Calculations on Ti12TaSn3 (space group Pmmm) with DFT (r2SCAN) yield a states at Fermi level with spin-orbit coupling of 0.99 per eV per atom. With DFT (r2SCAN), we obtain for tetragonal H5PuTh (space group P4/mmm) a states at Fermi level with spin-orbit coupling of 0.57 per eV per atom. Calculations on tetragonal Au2FePd (space group P4/mmm) with DFT (r2SCAN) yield a states at Fermi level with spin-orbit coupling of 0.47 per eV per atom. With DFT (r2SCAN), we obtain for hexagonal GaPtTi (space group P63/mmc) a states at Fermi level with spin-orbit coupling of 0.44 per eV per atom.